Computed values

| formula | case | functional | remark | result |
|---|---|---|---|---|
| gas-phase silylation reaction SiH2I2 + SiH2Cl2 → SiH2ISiHCl2 + HI | - | transition-state theory with Eckart tunneling on r²SCAN-D4//ωB97X-D3(BJ) | not checked against measurements | log10 k at 100 °C (high-pressure limit, k in cm³ molecule⁻¹ s⁻¹) -40.9; log10 k at 200 °C (high-pressure limit, k in cm³ molecule⁻¹ s⁻¹) -35.3; log10 k at 300 °C (high-pressure limit, k in cm³ molecule⁻¹ s⁻¹) -31.6; log10 k at 400 °C (high-pressure limit, k in cm³ molecule⁻¹ s⁻¹) -29.0 |
| abstraction reaction Ru(cymene)(chd) + CH3 -> Ru(cyclo[C(CH(CH3)2)CHCHC(CH2)CHCH])(chd) + CH4 (gas phase) | chd: 1,3-cyclohexadiene, cymene: p-cymene | transition-state theory with Eckart tunneling on PW6B95-D3(BJ)//ωB97X-D3(BJ) | not checked against measurements | log10 k at 100 °C (high-pressure limit, k in cm³ molecule⁻¹ s⁻¹) -17.7; log10 k at 200 °C (high-pressure limit, k in cm³ molecule⁻¹ s⁻¹) -17.0; log10 k at 300 °C (high-pressure limit, k in cm³ molecule⁻¹ s⁻¹) -16.5; log10 k at 400 °C (high-pressure limit, k in cm³ molecule⁻¹ s⁻¹) -16.0 |
| Ir(CH2CHCH2)(CO)2 + HI → IrH(CH2CHCH2)I(CO)2 (gas phase, oxidative addition) | - | transition-state theory with Eckart tunneling on ωB97M-V//ωB97X-D3(BJ) | this method missed its lab check on rates; overstated, as the saddle lies below the reactants; may be far slower at low pressure | log10 k at 100 °C (high-pressure limit, k in cm³ molecule⁻¹ s⁻¹) -12.5; log10 k at 200 °C (high-pressure limit, k in cm³ molecule⁻¹ s⁻¹) -12.8; log10 k at 300 °C (high-pressure limit, k in cm³ molecule⁻¹ s⁻¹) -13.0; log10 k at 400 °C (high-pressure limit, k in cm³ molecule⁻¹ s⁻¹) -13.1 |
| the gas-phase insertion RhH(CO)4 + GeH2 → Rh(GeH3)(CO)4 | - | transition-state theory with Eckart tunneling on CCSD(T)//ωB97X-D3(BJ) | the same calculation in ωB97M-V missed its lab check on rates; a lower saddle may exist; overstated, as the saddle lies below the reactants; may be far slower at low pressure; its basis overbinds saddles with such heavy atoms, so the barrier is probably too low | log10 k at 100 °C (high-pressure limit, k in cm³ molecule⁻¹ s⁻¹) -9.5; log10 k at 200 °C (high-pressure limit, k in cm³ molecule⁻¹ s⁻¹) -9.5; log10 k at 300 °C (high-pressure limit, k in cm³ molecule⁻¹ s⁻¹) -9.7; log10 k at 400 °C (high-pressure limit, k in cm³ molecule⁻¹ s⁻¹) -10.1 |
| gas-phase protolysis TiCpCl3 + HI → TiCl3I + CpH | - | transition-state theory with Eckart tunneling on r²SCAN-D4//ωB97X-D3(BJ) | the same calculation in ωB97M-V missed its lab check on rates | log10 k at 100 °C (high-pressure limit, k in cm³ molecule⁻¹ s⁻¹) -33.5; log10 k at 200 °C (high-pressure limit, k in cm³ molecule⁻¹ s⁻¹) -29.5; log10 k at 300 °C (high-pressure limit, k in cm³ molecule⁻¹ s⁻¹) -26.9; log10 k at 400 °C (high-pressure limit, k in cm³ molecule⁻¹ s⁻¹) -25.1 |
| homogeneous gas reaction in which WHBr4 and BH3 swap ligands to yield WH2Br3 and BH2Br | - | transition-state theory with Eckart tunneling on ωB97M-V//ωB97X-D3(BJ) (ωB97X-V for some structures) | not checked against measurements; a far lower saddle may exist; overstated, as the saddle lies below the reactants; another path may be far faster; strong spin-orbit coupling is left out | log10 k at 100 °C (high-pressure limit, k in cm³ molecule⁻¹ s⁻¹) -9.8; log10 k at 200 °C (high-pressure limit, k in cm³ molecule⁻¹ s⁻¹) -10.5; log10 k at 300 °C (high-pressure limit, k in cm³ molecule⁻¹ s⁻¹) -11.0; log10 k at 400 °C (high-pressure limit, k in cm³ molecule⁻¹ s⁻¹) -11.3 |
| Ti(OH)3I + H2O → Ti(OH)4 + HI (gas-phase protonolysis) | - | transition-state theory with Eckart tunneling on PW6B95-D3(BJ)//ωB97X-D3(BJ) | the same calculation in ωB97M-V missed its lab check on rates | log10 k at 100 °C (high-pressure limit, k in cm³ molecule⁻¹ s⁻¹) -16.3; log10 k at 200 °C (high-pressure limit, k in cm³ molecule⁻¹ s⁻¹) -15.8; log10 k at 300 °C (high-pressure limit, k in cm³ molecule⁻¹ s⁻¹) -15.4; log10 k at 400 °C (high-pressure limit, k in cm³ molecule⁻¹ s⁻¹) -15.1 |
| CuI + CH3CH2I → Cu(C2H5)I2 (gas phase, oxidative addition) | - | transition-state theory with Eckart tunneling on ωB97M-V//ωB97X-D3(BJ) | this method missed its lab check on rates; needs a change of spin, so may be far slower; may be far slower at low pressure; a path in another spin may be far faster; backside and radical paths weren't searched | base-10 logarithm of the bimolecular rate constant in cm³ molecule⁻¹ s⁻¹ for the triplet path at 100 °C in the high-pressure limit -42.4; base-10 logarithm of the bimolecular rate constant in cm³ molecule⁻¹ s⁻¹ for the triplet path at 200 °C in the high-pressure limit -36.2; base-10 logarithm of the bimolecular rate constant in cm³ molecule⁻¹ s⁻¹ for the triplet path at 300 °C in the high-pressure limit -32.1; base-10 logarithm of the bimolecular rate constant in cm³ molecule⁻¹ s⁻¹ for the triplet path at 400 °C in the high-pressure limit -29.2 |
| homogeneous gas reaction in which SiF4 and SiCl4 swap ligands to yield SiClF3 and SiCl3F | - | transition-state theory with Eckart tunneling on CCSD(T)//ωB97X-D3(BJ) | not checked against measurements | log10 k at 100 °C (high-pressure limit, k in cm³ molecule⁻¹ s⁻¹) -41.0; log10 k at 200 °C (high-pressure limit, k in cm³ molecule⁻¹ s⁻¹) -35.3; log10 k at 300 °C (high-pressure limit, k in cm³ molecule⁻¹ s⁻¹) -31.6; log10 k at 400 °C (high-pressure limit, k in cm³ molecule⁻¹ s⁻¹) -28.9 |
| the gas-phase protolysis CrO2Cl2 + H2O2 → CrO2(OOH)Cl + HCl | - | transition-state theory with Eckart tunneling on PBE0-D3(BJ)//ωB97X-D3(BJ) | the same calculation in ωB97M-V missed its lab check on rates | log10 k at 100 °C (high-pressure limit, k in cm³ molecule⁻¹ s⁻¹) -24.8; log10 k at 200 °C (high-pressure limit, k in cm³ molecule⁻¹ s⁻¹) -22.7; log10 k at 300 °C (high-pressure limit, k in cm³ molecule⁻¹ s⁻¹) -21.3; log10 k at 400 °C (high-pressure limit, k in cm³ molecule⁻¹ s⁻¹) -20.3 |
| gas-phase abstraction Cu(P(CH3)3)(acac) + CH3 → Cu(CH3C(O)CHC(CH2)O)(P(CH3)3) + CH4 | acac: acetylacetonate | transition-state theory with Eckart tunneling on r²SCAN-D4//ωB97X-D3(BJ) | not checked against measurements | log10 k at 100 °C (high-pressure limit, k in cm³ molecule⁻¹ s⁻¹) -15.8; log10 k at 200 °C (high-pressure limit, k in cm³ molecule⁻¹ s⁻¹) -15.3; log10 k at 300 °C (high-pressure limit, k in cm³ molecule⁻¹ s⁻¹) -14.9; log10 k at 400 °C (high-pressure limit, k in cm³ molecule⁻¹ s⁻¹) -14.6 |
| gas-phase reaction Rh(Me-amd)(CO) + HF → RhH(Me-amd)F(CO) | Me-amd: N,N'-dimethylacetamidinate | transition-state theory with Eckart tunneling on ωB97M-V//ωB97X-D3(BJ) | this method missed its lab check on rates; may be far slower at low pressure | log10 k at 100 °C (high-pressure limit, k in cm³ molecule⁻¹ s⁻¹) -15.2; log10 k at 200 °C (high-pressure limit, k in cm³ molecule⁻¹ s⁻¹) -14.8; log10 k at 300 °C (high-pressure limit, k in cm³ molecule⁻¹ s⁻¹) -14.5; log10 k at 400 °C (high-pressure limit, k in cm³ molecule⁻¹ s⁻¹) -14.3 |
| W(OH)F5 + H2O → W(OH)2F4 + HF (gas-phase protonolysis) | - | transition-state theory with Eckart tunneling on PW6B95-D3(BJ)//ωB97X-D3(BJ) | the same calculation in ωB97M-V missed its lab check on rates | log10 k at 100 °C (high-pressure limit, k in cm³ molecule⁻¹ s⁻¹) -24.2; log10 k at 200 °C (high-pressure limit, k in cm³ molecule⁻¹ s⁻¹) -22.2; log10 k at 300 °C (high-pressure limit, k in cm³ molecule⁻¹ s⁻¹) -20.9; log10 k at 400 °C (high-pressure limit, k in cm³ molecule⁻¹ s⁻¹) -19.9 |
| MoClF3 + HF → MoF4 + HCl (gas-phase protonolysis) | - | transition-state theory with Eckart tunneling on PBE0-D3(BJ)//ωB97X-D3(BJ) | the same calculation in ωB97M-V missed its lab check on rates | log10 k at 100 °C (high-pressure limit, k in cm³ molecule⁻¹ s⁻¹) -18.5; log10 k at 200 °C (high-pressure limit, k in cm³ molecule⁻¹ s⁻¹) -17.3; log10 k at 300 °C (high-pressure limit, k in cm³ molecule⁻¹ s⁻¹) -16.6; log10 k at 400 °C (high-pressure limit, k in cm³ molecule⁻¹ s⁻¹) -16.0 |
| gas-phase abstraction Co(EtCp)2 + OH → Co(cyclo[C(CHCH3)CHCHCHCH])(EtCp) + H2O | - | transition-state theory with Eckart tunneling on ωB97M-V//ωB97X-D3(BJ) | not checked against measurements; overstated, as the saddle lies below the reactants | log10 k at 100 °C (high-pressure limit, k in cm³ molecule⁻¹ s⁻¹) -9.4; log10 k at 200 °C (high-pressure limit, k in cm³ molecule⁻¹ s⁻¹) -9.8; log10 k at 300 °C (high-pressure limit, k in cm³ molecule⁻¹ s⁻¹) -10.3; log10 k at 400 °C (high-pressure limit, k in cm³ molecule⁻¹ s⁻¹) -10.6 |
| Co(tmeda)Cl2 + NH2 → Co(CH3N(CH3)CH2CHN(CH3)CH3)Cl2 + NH3 in the gas phase | tmeda: tetramethylethylenediamine | transition-state theory with Eckart tunneling on PBE0-D3(BJ)//ωB97X-D3(BJ) | not checked against measurements; spin-contaminated | log10 k at 100 °C (high-pressure limit, k in cm³ molecule⁻¹ s⁻¹) -11.0; log10 k at 200 °C (high-pressure limit, k in cm³ molecule⁻¹ s⁻¹) -11.6; log10 k at 300 °C (high-pressure limit, k in cm³ molecule⁻¹ s⁻¹) -11.9; log10 k at 400 °C (high-pressure limit, k in cm³ molecule⁻¹ s⁻¹) -12.1 |
| SiH2I2 + PH3 → PH2SiH2I + HI (gas-phase protonolysis) | - | transition-state theory with Eckart tunneling on r²SCAN-D4//ωB97X-D3(BJ) | the same calculation in ωB97M-V missed its lab check on rates | log10 k at 100 °C (high-pressure limit, k in cm³ molecule⁻¹ s⁻¹) -25.0; log10 k at 200 °C (high-pressure limit, k in cm³ molecule⁻¹ s⁻¹) -22.5; log10 k at 300 °C (high-pressure limit, k in cm³ molecule⁻¹ s⁻¹) -20.9; log10 k at 400 °C (high-pressure limit, k in cm³ molecule⁻¹ s⁻¹) -19.7 |
| protolysis SiI2(CH3)(N(CH3)2) + HI → SiI3N(CH3)2 + CH4 (gas phase) | - | transition-state theory with Eckart tunneling on PBE0-D3(BJ)//ωB97X-D3(BJ) | the same calculation in ωB97M-V missed its lab check on rates | log10 k at 100 °C (high-pressure limit, k in cm³ molecule⁻¹ s⁻¹) -38.5; log10 k at 200 °C (high-pressure limit, k in cm³ molecule⁻¹ s⁻¹) -33.4; log10 k at 300 °C (high-pressure limit, k in cm³ molecule⁻¹ s⁻¹) -30.0; log10 k at 400 °C (high-pressure limit, k in cm³ molecule⁻¹ s⁻¹) -27.6 |
| gas-phase reaction between GaF3 and GeH3 yielding GaF2 and GeH3F by abstraction | - | transition-state theory with Eckart tunneling on PW6B95-D3(BJ)//ωB97X-D3(BJ) | overstated, as the saddle lies below the reactants | log10 k at 100 °C (high-pressure limit, k in cm³ molecule⁻¹ s⁻¹) -10.4; log10 k at 200 °C (high-pressure limit, k in cm³ molecule⁻¹ s⁻¹) -11.0; log10 k at 300 °C (high-pressure limit, k in cm³ molecule⁻¹ s⁻¹) -11.3; log10 k at 400 °C (high-pressure limit, k in cm³ molecule⁻¹ s⁻¹) -11.6 |
| gas-phase abstraction Sc(MeCp)3 + OH → Sc(cyclo[C(CH2)CHCHCHCH])(MeCp)2 + H2O | - | transition-state theory with Eckart tunneling on r²SCAN-D4//ωB97X-D3(BJ) | not checked against measurements; in ωB97M-V at 300 °C it's limited by collisions, so only an upper bound; overstated, as the saddle lies below the reactants | log10 k at 100 °C (high-pressure limit, k in cm³ molecule⁻¹ s⁻¹) -9.3; log10 k at 200 °C (high-pressure limit, k in cm³ molecule⁻¹ s⁻¹) -9.2; log10 k at 300 °C (high-pressure limit, k in cm³ molecule⁻¹ s⁻¹) -9.2; log10 k at 400 °C (high-pressure limit, k in cm³ molecule⁻¹ s⁻¹) -9.1 |
| the gas-phase ligand exchange Co(acac)2 + SiH2Cl2 → Co(acac)Cl + SiH2ClOC(CH3)(CHC(CH3)(O)) | acac: acetylacetonate | transition-state theory with Eckart tunneling on PW6B95-D3(BJ)//ωB97X-D3(BJ) | not checked against measurements | log10 k at 100 °C (high-pressure limit, k in cm³ molecule⁻¹ s⁻¹) -18.7; log10 k at 200 °C (high-pressure limit, k in cm³ molecule⁻¹ s⁻¹) -18.0; log10 k at 300 °C (high-pressure limit, k in cm³ molecule⁻¹ s⁻¹) -17.5; log10 k at 400 °C (high-pressure limit, k in cm³ molecule⁻¹ s⁻¹) -17.2 |
| the gas-phase ligand exchange InCl3 + GeH4 → InHCl2 + GeH3Cl | - | transition-state theory with Eckart tunneling on CCSD(T)//ωB97X-D3(BJ) | not checked against measurements; its basis overbinds saddles with such heavy atoms, so the barrier is probably too low | log10 k at 100 °C (high-pressure limit, k in cm³ molecule⁻¹ s⁻¹) -25.0; log10 k at 200 °C (high-pressure limit, k in cm³ molecule⁻¹ s⁻¹) -22.4; log10 k at 300 °C (high-pressure limit, k in cm³ molecule⁻¹ s⁻¹) -20.7; log10 k at 400 °C (high-pressure limit, k in cm³ molecule⁻¹ s⁻¹) -19.4 |
| WH2(O)F2 + H2 → WH3(O)F + HF (gas-phase protonolysis) | - | transition-state theory with Eckart tunneling on PW6B95-D3(BJ)//ωB97X-D3(BJ) (ωB97X-V for some structures) | the same calculation in ωB97M-V missed its lab check on rates | log10 k at 100 °C (high-pressure limit, k in cm³ molecule⁻¹ s⁻¹) -28.0; log10 k at 200 °C (high-pressure limit, k in cm³ molecule⁻¹ s⁻¹) -24.6; log10 k at 300 °C (high-pressure limit, k in cm³ molecule⁻¹ s⁻¹) -22.5; log10 k at 400 °C (high-pressure limit, k in cm³ molecule⁻¹ s⁻¹) -20.9 |
| the gas-phase protolysis SiH(CH3)3 + CH3CH2OH → Si(CH3)3(OCH2CH3) + H2 | - | transition-state theory with Eckart tunneling on r²SCAN-D4//ωB97X-D3(BJ) | the same calculation in ωB97M-V missed its lab check on rates | log10 k at 100 °C (high-pressure limit, k in cm³ molecule⁻¹ s⁻¹) -32.4; log10 k at 200 °C (high-pressure limit, k in cm³ molecule⁻¹ s⁻¹) -28.7; log10 k at 300 °C (high-pressure limit, k in cm³ molecule⁻¹ s⁻¹) -26.2; log10 k at 400 °C (high-pressure limit, k in cm³ molecule⁻¹ s⁻¹) -24.4 |
| vapor-phase addition of N2H4 to MoO2(C5H7O2)2 to form MoO(NH2NH)(C5H7O2)2(OH) | acac: acetylacetonate | transition-state theory with Eckart tunneling on r²SCAN-D4//ωB97X-D3(BJ) | not checked against measurements; part of the path wasn't followed, so the barrier may be higher; may be far slower at low pressure | log10 k at 100 °C (high-pressure limit, k in cm³ molecule⁻¹ s⁻¹) -26.1; log10 k at 200 °C (high-pressure limit, k in cm³ molecule⁻¹ s⁻¹) -24.0; log10 k at 300 °C (high-pressure limit, k in cm³ molecule⁻¹ s⁻¹) -22.4; log10 k at 400 °C (high-pressure limit, k in cm³ molecule⁻¹ s⁻¹) -21.3 |
| the gas-phase protolysis TaCl4F + HF → TaCl3F2 + HCl | - | transition-state theory with Eckart tunneling on CCSD(T)//ωB97X-D3(BJ) | the same calculation in ωB97M-V missed its lab check on rates; overstated, as the saddle lies below the reactants; its basis overbinds saddles with such heavy atoms, so the barrier is probably too low | log10 k at 100 °C (high-pressure limit, k in cm³ molecule⁻¹ s⁻¹) -13.0; log10 k at 200 °C (high-pressure limit, k in cm³ molecule⁻¹ s⁻¹) -12.9; log10 k at 300 °C (high-pressure limit, k in cm³ molecule⁻¹ s⁻¹) -12.9; log10 k at 400 °C (high-pressure limit, k in cm³ molecule⁻¹ s⁻¹) -12.8 |
| gas-phase protolysis Nb(N(CH3)2)5 + CH3CH(CH3)OH → Nb(CH3CH(CH3)O)(N(CH3)2)4 + HN(CH3)2 | - | transition-state theory with Eckart tunneling on PW6B95-D3(BJ)//ωB97X-D3(BJ) | the same calculation in ωB97M-V missed its lab check on rates; overstated, as the saddle lies below the reactants | log10 k at 100 °C (high-pressure limit, k in cm³ molecule⁻¹ s⁻¹) -15.3; log10 k at 200 °C (high-pressure limit, k in cm³ molecule⁻¹ s⁻¹) -15.7; log10 k at 300 °C (high-pressure limit, k in cm³ molecule⁻¹ s⁻¹) -15.9; log10 k at 400 °C (high-pressure limit, k in cm³ molecule⁻¹ s⁻¹) -16.0 |
| W(CH3O)F5 + CH3OH → W(CH3O)2F4 + HF (gas-phase protonolysis) | - | transition-state theory with Eckart tunneling on r²SCAN-D4//ωB97X-D3(BJ) | the same calculation in ωB97M-V missed its lab check on rates | log10 k at 100 °C (high-pressure limit, k in cm³ molecule⁻¹ s⁻¹) -21.7; log10 k at 200 °C (high-pressure limit, k in cm³ molecule⁻¹ s⁻¹) -20.4; log10 k at 300 °C (high-pressure limit, k in cm³ molecule⁻¹ s⁻¹) -19.5; log10 k at 400 °C (high-pressure limit, k in cm³ molecule⁻¹ s⁻¹) -18.8 |
| the gas-phase abstraction Pt(CH3)2(cod) + NH2 → Pt(cyclo[CH2CH2CHCHCH2CHCHCH])(CH3)2 + NH3 | cod: 1,5-cyclooctadiene | transition-state theory with Eckart tunneling on ωB97M-V//ωB97X-D3(BJ) | not checked against measurements | log10 k at 100 °C (high-pressure limit, k in cm³ molecule⁻¹ s⁻¹) -15.2; log10 k at 200 °C (high-pressure limit, k in cm³ molecule⁻¹ s⁻¹) -14.8; log10 k at 300 °C (high-pressure limit, k in cm³ molecule⁻¹ s⁻¹) -14.5; log10 k at 400 °C (high-pressure limit, k in cm³ molecule⁻¹ s⁻¹) -14.2 |
| MoO2Cl2 + HBr → MoO2BrCl + HCl (gas-phase protonolysis) | - | transition-state theory with Eckart tunneling on PBE0-D3(BJ)//ωB97X-D3(BJ) | the same calculation in ωB97M-V missed its lab check on rates | log10 k at 100 °C (high-pressure limit, k in cm³ molecule⁻¹ s⁻¹) -19.5; log10 k at 200 °C (high-pressure limit, k in cm³ molecule⁻¹ s⁻¹) -18.2; log10 k at 300 °C (high-pressure limit, k in cm³ molecule⁻¹ s⁻¹) -17.3; log10 k at 400 °C (high-pressure limit, k in cm³ molecule⁻¹ s⁻¹) -16.7 |
| gas-phase protolysis MoHCp(CO)3 + HCOOH → MoH(HCOO)(CO)3 + CpH | - | transition-state theory with Eckart tunneling on PW6B95-D3(BJ)//ωB97X-D3(BJ) | the same calculation in ωB97M-V missed its lab check on rates | log10 k at 100 °C (high-pressure limit, k in cm³ molecule⁻¹ s⁻¹) -39.0; log10 k at 200 °C (high-pressure limit, k in cm³ molecule⁻¹ s⁻¹) -34.0; log10 k at 300 °C (high-pressure limit, k in cm³ molecule⁻¹ s⁻¹) -30.6; log10 k at 400 °C (high-pressure limit, k in cm³ molecule⁻¹ s⁻¹) -28.2 |
| gas-phase ligand exchange PtH2(CH3)Cp + BH3 → PtH3Cp + BH2CH3 | - | transition-state theory with Eckart tunneling on r²SCAN-D4//ωB97X-D3(BJ) | not checked against measurements; a lower saddle may exist; part of the path wasn't followed, so the barrier may be higher | log10 k at 100 °C (high-pressure limit, k in cm³ molecule⁻¹ s⁻¹) -20.1; log10 k at 200 °C (high-pressure limit, k in cm³ molecule⁻¹ s⁻¹) -18.6; log10 k at 300 °C (high-pressure limit, k in cm³ molecule⁻¹ s⁻¹) -17.6; log10 k at 400 °C (high-pressure limit, k in cm³ molecule⁻¹ s⁻¹) -16.9 |